Computed values

r2SCAN+rVV10 gives La2SbO5 (P-1) a volume per atom of 15.8 A^3/atom. HSE06 hybrid DFT predicts that monoclinic Fe2VO5 (#15) has a theoretical band gap of 1.34 eV. r2SCAN+rVV10 predicts that tetragonal BeSb2 (#138) has a volume per atom of 27.1 A^3/atom. r2SCAN meta-GGA gives YNbO4 (P2/c) (element: Li) a theoretical band gap after filling with lithium of 1.17 eV. the learned potential PET-MAD, at its own relaxed structure and not DFT's gives Sc2Si (Cmcm) a MLIP-relaxed volume of 20.26 A^3/atom, a formation energy ΔEf with structures relaxed and evaluated by a machine-learned interatomic potential of -0.682 eV per atom and a MLIP energy above competing phases (MLIP-relaxed structures) of 54 meV per atom. r2SCAN+rVV10 predicts that HfMoO5 (P-1) has a ρ_calc of 7.03 g/cm3, an E_compound − E_competing phases of 45 meV per atom and a cohesive energy (E_coh) of 6.66 eV per atom. r2SCAN+D4 gives rhombohedral Sb2Se2S (#166) a ρ_calc of 5.46 g/cm3 and an E_compound − E_competing phases of 25 meV per atom. r2SCAN+rVV10 predicts that Mn2VS3 (Pbcm) has a volume per atom of 16.4 A^3/atom. r2SCAN+rVV10 predicts that AgZn2InSe4 (P-3m1) has a theoretical band gap of 0.99 eV. r2SCAN+rVV10 gives orthorhombic Ru2Ag3As5 (#62) a formation energy per atom of 0.01 eV per atom. HSE06 hybrid DFT gives orthorhombic CsMn4AsS3 (#63) a theoretical direct gap Eg^dir of 2.71 eV, a ρ_calc of 3.86 g/cm3 and an E_compound − E_competing phases of 31 meV per atom. r2SCAN meta-GGA gives Fe6PdCuAl8 (R3m) (remark: the magnetic order is undecided) a magnetic moment of 0.00 Bohr magnetons per atom.